First-principles data

| Formula | Space group | Method | Isotropic shear modulus [GPa] | Isotropic Young's modulus [GPa] | Isotropic Poisson's ratio | Elastic constant C11 [GPa] | Elastic constant C12 [GPa] | Elastic constant C13 [GPa] |
|---|---|---|---|---|---|---|---|---|
| HfGeO4 (hafnium germanate) | I4_1/a | GGA-PBE | 89.2 | 234 | 0.314 | 398 | 163 | 127 |
| 2H-SnS2 | P-3m1 | MS2 | 14.1 | 34.3 | 0.217 | 114 | 27.4 | 2.2 |